According to MACE-MPA-0 (machine-learned potential), MnCoF4 [Cmmm, No. 65] (uniaxial strain ∥ [100]: +1.6%, transverse dimensions constant) has an elastic strain energy of 1.486 meV/atom and a tension-positive uniaxial stress of 2.208 GPa.

According to PBE, ordered MnSe0.5Te0.5 [P-6m2, No. 187] ((0001) biaxial strain, ε = -0.8%) has a largest single-site spin moment (m_max) of 3.868 μB, an elastic strain energy of 1.058 meV/atom and an avg. in-plane stress (+ = tension) of -0.695 GPa.